Formula, Space group, Method, Atomic volume [Å³ per atom]
GaTaC2, R3m, DFT-PBE, 13.9
NiSi2Ti, Pmn21, DFT-PBEsol, 12.7
AlAs4BGa2, Pm, DFT (LDA), 20.0
BiBr2P2V, Pm, PBE+D3(BJ), 23.7